DFT results

alpha-Al2O3 (R-3c), Tc on Al's site, charge +3, spin 1/2, about C1 symmetry, nucleus: O with 3 Al at 1.92 to 2.10 Å and 1 Tc at 1.97 Å, 1.97 Å from the atom with the most spin / r2SCAN on HSE06 geometries / e²qQ/h for ¹⁷O 3.30 MHz / site spin magnetisation (Voronoi-cell integration) 0.051 electrons
HfZrO₄ (hafnium zirconate) (Pc, No. 7), Fe substituting for Hf, M_tot = 4 μ_B at q = +2, M_tot = 5 μ_B at q = +1, metastable state at q = +1 / DD-r2SCAN (remark: the same atoms are lower as another defect; a lower electronic state was found; such values missed their lab check) / effective phonon energy ħΩ in charge state +2, along the +2/+1 configuration coordinate 36 meV / Franck–Condon relaxation energy in charge state +1 after a vertical transition from charge state +2 1.47 eV / Huang–Rhys factor for lattice relaxation after the charge-state change +2 → +1, evaluated in charge state +1 36 / effective phonon energy ħΩ in charge state +1, along the +2/+1 configuration coordinate 36 meV
Ge(100)-p(2×2) (clean, buckled dimers), O atom (bonded to C and Si, and to Ge of the surface) of intact adsorbed SiMe3(OMe), coverage 0.78 × 10¹⁴ cm⁻² / HSE06 ΔSCF on r2SCAN+rVV10 geometries (remark: not checked against measurements) / core-level O 1s binding-energy shift (relative to O bonded to C and Si in gaseous SiMe3(OMe)) 0.33 eV
W/Re(0001) (single adatom, B step, triangular microfacet) / r2SCAN+rVV10 / energy change on moving from the terrace to the foot of the step -0.979 eV
amorphous indium gallium zinc oxide with an atomic ratio of In:Ga:Zn = 1:3:2, Ga atom (bonded to 4 O; 3.27 Å from the defect) at an O vacancy (charge +2; the missing O was bonded to 1 In, 2 Ga and 1 Zn; nearest metals In at 2.0 Å, Ga at 2.3 Å, Zn at 2.4 Å, Ga at 2.4 Å and In at 2.7 Å) / r²SCAN (remark: not checked against measurements; a learned potential made the glass; includes a lasting rearrangement of the glass; without the cell's charged background, about 0.2 eV higher per unit of positive charge; with the core hole its sign may differ) / ΔEB(Ga 1s, initial state) with respect to the pristine-film Ga average -0.13 eV / initial-state ΔBE(Ga 1s) vs. the same atom without the defect 0.16 eV
surface reaction Ti(CH₃)_ads → Ti(CH₂)_ads + H_ads on Ti₅Si₃(0001), Si/Ti termination / rev-vdW-DF2 (remark: this method missed its lab check; the program warned about an electronic state) / ETS − EIS, with the adsorbed reactant as initial state 0.73 eV
the aqueous cleavage of the Si-O bond of Si(OSiH3)2F-OSiH3 (a cluster model of SiO2) by water (helped by F⁻), 3 further explicit waters, etchant at 1 mol/L, associative path / ωB97M-V/C-PCM//B3LYP-D4 (remark: this method missed its lab check; the change with temperature is unreliable) / log10 of the reaction rate per bond in 1/s from the Eyring equation at 80 °C with 1 M etchant 3.5
OsAl (Pm-3m), Pd migration by the vacancy mechanism, on Os's site, paired with a vacancy of Os, rich limits set by the pure elements or spontaneous vacancies, ignoring other compounds / RPBE on r2SCAN geometries (remark: the same calculation in r2SCAN missed its lab check; an upper bound; diffusion in real samples may be far faster) / Q with thermal equilibrium vacancies (Os-rich limit) 3.92 eV / Q with thermal equilibrium vacancies (Al-rich limit) 3.20 eV
Ni-site Ga in amorphous Ni₅₀Ta₅₀, averaged over the different sites / RPBE on r2SCAN geometries (remark: the same calculation in r2SCAN missed its lab check; a learned potential made the glass; only 2 sites gave a value; sites were chosen for an easy hop of the host's atom) / vacancy-hop activation energy relative to Ni self-diffusion (migration barrier difference minus binding energy) -0.04 eV
amorphous GaZnO_x (Ga/Zn = 1/2), Zn atom (bonded to 3 O; to 4 O without the defect; 3.75 Å from the defect) at an O vacancy holding two H (charge 0; as two H on metals; the missing O was bonded to 1 Ga and 3 Zn; nearest metals Zn at 2.0 Å, Ga at 2.2 Å, Zn at 2.3 Å, Zn at 2.3 Å and Ga at 3.3 Å) / LAK on r2SCAN geometries (remark: such values missed their lab check; a learned potential made the glass) / nuclear quadrupole coupling constant C_Q of ⁶⁷Zn 55.5 MHz
IrAl (Pm3̄m, No. 221), Zr substituting for Ir / optB86b-vdW on r2SCAN geometries (remark: not checked against measurements; a structure wasn't relaxed in its final electronic state; may not be converged with the cell's size) / dissolution energy of Zr with elemental bulk Zr and Ir as reference states 2.57 eV
single Al atom adsorbed on Cu(110) at a biaxial strain of −1.5% / transition-state theory on PBEsol with r2SCAN+rVV10's prefactor (remark: not checked against measurements; the prefactor is assumed, and may be tenfold off) / surface exchange rate per path for the adatom at 25 °C 8.6e+08 s⁻¹ / surface exchange rate per path for the adatom at 100 °C 4.6e+09 s⁻¹ / surface exchange rate per path for the adatom at 250 °C 3.1e+10 s⁻¹ / surface exchange rate per path for the adatom at 400 °C 9.1e+10 s⁻¹
(Be, Zr)-codoped GaN in the rocksalt structure (16.7% and 16.7% of cation sites, respectively), relaxed lattice parameters and positions (zero stress), one Ga₃₂Be₈Zr₈N₄₈ SQS, no configurational averaging / r2SCAN+rVV10 / ECN of Ga 5.0 / average length of bonds to Ga 2.068 Å / ECN of Zr 5.6 / average length of bonds to Zr 2.194 Å / ECN of Be 3.1 / average length of bonds to Be 1.702 Å
freestanding HfO₂ membrane with (111) faces and 5 cation layers, derived from the polar oIII polymorph (Pca2_1), polar c axis, coverage of 3 HCl per 45 Å² on each face / r2SCAN+rVV10 (remark: not checked against measurements; sensitive to the arrangement of H; the k-mesh can miss a band edge) / electron affinity from the bulk CBM at the positive polar surface 1.92 eV
beta-gallia (C2/m, No. 12), complex of an O vacancy and Ca substituting for Ga, global-minimum configuration found for each charge state / DD-r2SCAN (remark: the supercell may bias an open shell's anisotropy; not checked against measurements) / slope of defect formation energy vs. (001) biaxial tensile strain, charge state +2, Fermi level at VBM -64 meV/% / strain sensitivity of the charged-state formation energy at the VBM, q = +2, uniaxial tensile stress along [100], signed per unit tensile strain 36 meV/%
lanthanum–scandium co-doped tetragonal ZrO₂ (P42/nmc), on 6.25% and 6.25% of cation sites respectively, with 3.12% of O sites vacant as compensation, relaxed lattice parameters and positions (zero stress), one Zr₂₈La₂Sc₂O₆₂ SQS, no configurational averaging / r2SCAN+rVV10 (remark: this method missed its lab check; a more distorted form of the stress-free polar phase is lower; the tetragonal cell is distorted, and is tetragonal only on average) / energy above the polar orthorhombic phase (Pca2_1) -27.2 meV per formula unit
ZrSi₂ (zirconium disilicide) (Cmcm, No. 63), Y substituting for Si, most stable of the symmetry-inequivalent sites / RPBE on r2SCAN geometries (remark: not checked against measurements) / dissolution energy of Y with elemental bulk Y and Si as reference states 1.97 eV
SiMe3(NHSiMe3) adsorbed on GaN(0001), with NH2 on three in four of the top Ga atoms and NH3 on the rest, coverage 0.95 × 10¹⁴ cm⁻², molecular state / r2SCAN+rVV10 (remark: the slab has an unscreened polarization field) / min. nonbonded d(H···N), H in adsorbate, N in surface 2.55 Å
clean silicon (111) surface with a 2×2 array of adatoms, reaction SiH2Br2(g) → SiH2Br* + Br* (dissociative adsorption; SiH2Br goes to the Si rest atom and Br to the Si adatom) at an adatom and the nearest rest atom (bare Si and bare Si), cell cross-section 1.54 nm² parallel to the surface / transition-state theory on rev-vdW-DF2//r2SCAN+rVV10 (remark: r2SCAN+rVV10 missed its lab check on barriers; a lower path may exist) / log10(k/s⁻¹) from the adsorbed state at 800 °C 10.9 / log10(k/s⁻¹) from the adsorbed state at 1000 °C 11.1
pristine wurtzite ZnO(101̄0), Si atom (in SiH3; bonded to 3 H, and to O of the surface) of reacted SiH4 (split into SiH3 (on O) and H (on Zn)), coverage 0.75 × 10¹⁴ cm⁻² / r2SCAN ΔSCF on r2SCAN+rVV10 geometries (remark: not checked against measurements; other products may be lower) / Si 2p3/2 BE shift from Si with 4 bonded H neighbors in SiH₄ vapor -0.40 eV / Si 2p3/2 XPS shift due to initial-state effects, relative to Si with 4 bonded H neighbors in SiH₄ vapor 1.33 eV / Si 2p3/2 final-state shift (screening part only) vs. Si bonded to 4 H in SiH₄(g) -1.73 eV
the reaction Al(CH3)3* → Al(CH3)2* + CH3* on Al-terminated Al3Ta(110) precovered with 17.9 Ta per nm², 1.4 nm² cell / optB88-vdW//rev-vdW-DF2 (remark: the same calculation in rev-vdW-DF2 missed its lab check on clean surfaces' barriers; an adsorbed state may be short-lived; it may split as it lands; no saddle, as the path falls straight to the products) / forward barrier on the proposed reaction coordinate, measured from the adsorbed reactant 0.26 eV
Al₂SbAs (P4̄m2, No. 115), P substituting for Al, alloy with ordered site occupancies / DD-RSH-CAM (remark: spin-orbit coupling matters here, and is left out) / ε(+/2+) − Ev 0.38 eV / Ec − ε(+/2+) 1.05 eV / ε(0/+) − Ev 0.72 eV / donor ionization energy (0/+) 0.70 eV
amorphous InZnO_x (In/Zn = 1/2), In atom (bonded to 5 O; to 6 O without the defect; 2.46 Å from the defect) at an O vacancy (charge +2; the missing O was bonded to 2 In and 2 Zn; nearest metals Zn at 1.9 Å, In at 1.9 Å, Zn at 2.0 Å, In at 2.5 Å and Zn at 3.0 Å) / LAK on r2SCAN geometries (remark: such values missed their lab check, which had only other elements; a learned potential made the glass) / nuclear quadrupole interaction constant C_Q(¹¹⁵In) -193 MHz
sphalerite (zinc(II) sulfide), P substituting for S, spin magnetic moments of 1 and 0 μB in charge states 0 and -1, respectively / HISS (remark: such values missed their lab check) / spectral width of the emission at T = 0 K (e⁻ capture, initial q = 0) 0.33 eV